DFT results

[GGA-PBEsol] MgZn₂S₃ [I4̄m2], (100)-oriented surface, d_slab = 3.8 Å: average nearest-neighbor distance = 2.261 Å, height difference between the highest and lowest nuclei in the film = 2.437 Å, shortest interatomic distance d_min = 2.230 Å
[r²SCAN] Ba2PdGe [R3m], (11-20) surface, 6.7 Å film: average nearest-neighbor distance = 2.866 Å, height difference between the highest and lowest nuclei in the film = 4.736 Å, shortest interatomic distance d_min = 2.493 Å
[r²SCAN] V₉Ir [C2/m], (010)-oriented surface, d_slab = 6.3 Å: average nearest-neighbor distance = 2.501 Å, height difference between the highest and lowest nuclei in the film = 4.241 Å, shortest interatomic distance d_min = 2.476 Å
[GGA-PBEsol] GaN (gallium mononitride), thin film exposing the (110) face, about 8 Å thick, with scandium in place of the outermost gallium: average nearest-neighbor distance = 2.068 Å, geometric thickness (center to center of the outermost atoms) = 6.023 Å, nearest-neighbour distance from a substitution site to the rest of the slab = 2.070 Å
[HSE06+D3] SnZrBr6 [C2/m], sheet, 1 layer: average nearest-neighbor distance = 2.666 Å, geometric thickness (center to center of the outermost atoms) = 3.738 Å, cell length a = 8.280 Å, b lattice parameter = 11.17 Å
[GGA-PBEsol] PdNiCu₂ [R3̄m], (112̄0)-oriented surface, d_slab = 6.5 Å: average nearest-neighbor distance = 2.432 Å, height difference between the highest and lowest nuclei in the film = 5.418 Å, shortest interatomic distance d_min = 2.296 Å
[r²SCAN] MoP2 [Cmc21], (100) surface, 9.4 Å film: average nearest-neighbor distance = 2.260 Å, height difference between the highest and lowest nuclei in the film = 8.124 Å, shortest interatomic distance d_min = 2.170 Å
[r²SCAN] Nb₃WMo₈ [Immm], (001)-oriented surface, d_slab = 9.5 Å: average nearest-neighbor distance = 2.609 Å, height difference between the highest and lowest nuclei in the film = 7.978 Å, shortest interatomic distance d_min = 2.430 Å
[r²SCAN] Mg₂Ag₃In [Cmmm], (010)-oriented surface, d_slab = 13.9 Å: average nearest-neighbor distance = 2.839 Å, height difference between the highest and lowest nuclei in the film = 11.98 Å, shortest interatomic distance d_min = 2.788 Å
[r2SCAN+D3(BJ)] ordered W₀.₇₅Mo₀.₂₅S₁.₇₅Se₀.₂₅ [Pm], two-dimensional (2D) nanosheet, 2 monolayers: average nearest-neighbor distance = 2.413 Å, geometric thickness (center to center of the outermost atoms) = 9.588 Å, average interlayer distance d = 6.276 Å
[r²SCAN] ZnSe (zinc monoselenide) [P4₂/mnm], (101)-oriented surface, d_slab = 10.4 Å: average nearest-neighbor distance = 2.384 Å, height difference between the highest and lowest nuclei in the film = 8.755 Å, shortest interatomic distance d_min = 2.338 Å
[GGA-PBEsol] Pd₂Ni₆N, thin film exposing the (111) face, ≈8-Å-thick layer with the outermost Ni substituted by V, indices in the ordered crystal's lattice basis: average nearest-neighbor distance = 2.039 Å, geometric thickness (center to center of the outermost atoms) = 6.658 Å, nearest-neighbour distance from a substitution site to the rest of the slab = 1.929 Å
[r²SCAN] Ta4Ga2N [Pbam], (100) surface, 3.6 Å film: average nearest-neighbor distance = 2.196 Å, height difference between the highest and lowest nuclei in the film = 2.382 Å, shortest interatomic distance d_min = 2.054 Å
[HSE] Ga2Al3P5 [C2], (100) surface, 4.3 Å film: average nearest-neighbor distance = 2.263 Å, height difference between the highest and lowest nuclei in the film = 3.528 Å, shortest interatomic distance d_min = 2.205 Å
[r²SCAN] ScSeS [P21], (100) surface, 14.7 Å film: average nearest-neighbor distance = 2.448 Å, height difference between the highest and lowest nuclei in the film = 13.82 Å, shortest interatomic distance d_min = 2.379 Å
[HSE] beta-silver aluminium oxide, (100)-oriented surface, d_slab = 8.0 Å: average nearest-neighbor distance = 1.836 Å, height difference between the highest and lowest nuclei in the film = 6.802 Å, shortest interatomic distance d_min = 1.684 Å
[GGA-PBEsol] ordered HfAs₀.₅P₀.₅ [R3̄m], (101̄0)-oriented surface, d_slab = 6.4 Å: average nearest-neighbor distance = 2.518 Å, height difference between the highest and lowest nuclei in the film = 6.179 Å, shortest interatomic distance d_min = 2.413 Å
[r²SCAN] Zr₈Au [I4/mmm], (110)-oriented surface, d_slab = 13.5 Å: average nearest-neighbor distance = 3.049 Å, height difference between the highest and lowest nuclei in the film = 11.16 Å, shortest interatomic distance d_min = 2.997 Å
[r²SCAN] IrRh₄In₅ [P4/mmm], (110)-oriented surface, d_slab = 8.8 Å: average nearest-neighbor distance = 2.729 Å, height difference between the highest and lowest nuclei in the film = 7.117 Å, shortest interatomic distance d_min = 2.667 Å
[HSE] ordered Cd₀.₇₅Hg₀.₂₅Te [P3m1], (112̄0)-oriented surface, d_slab = 6.9 Å: average nearest-neighbor distance = 2.781 Å, height difference between the highest and lowest nuclei in the film = 4.983 Å, shortest interatomic distance d_min = 2.751 Å
[HSE] GaAlPAs [P3m1], (11-20) surface, 3.9 Å film: average nearest-neighbor distance = 2.320 Å, height difference between the highest and lowest nuclei in the film = 2.496 Å, shortest interatomic distance d_min = 2.292 Å
[r²SCAN] Hf₂Pd₃In [P3̄m1], (101̄0)-oriented surface, d_slab = 8.0 Å: average nearest-neighbor distance = 2.706 Å, height difference between the highest and lowest nuclei in the film = 6.473 Å, shortest interatomic distance d_min = 2.648 Å
[HSE] Zn₆Se₅Te [P31m], (101̄0)-oriented surface, d_slab = 12.1 Å: average nearest-neighbor distance = 2.440 Å, height difference between the highest and lowest nuclei in the film = 10.55 Å, shortest interatomic distance d_min = 2.372 Å
[r²SCAN] Nb₅AlSn₂ [I4/mcm], (101)-oriented surface, d_slab = 11.6 Å: average nearest-neighbor distance = 2.733 Å, height difference between the highest and lowest nuclei in the film = 10.05 Å, shortest interatomic distance d_min = 2.615 Å